DFT results

formula; case; method; remark; ¹⁷O quadrupolar coupling constant C_Q [MHz]
InGaZnO4 in the amorphous phase; "O atom (bonded to 4 In; 3.94 Å from the defect) at interstitial H (charge -1; as H on metal; nearest metals Ga at 1.6 Å, Zn at 2.0 Å, Ga at 2.8 Å, In at 3.0 Å and Ga at 3.3 Å)"; HSE06 on r²SCAN geometries; "such values missed their lab check; a learned potential made the glass; usually not the lowest form at this charge; includes a lasting rearrangement of the glass"; -2.82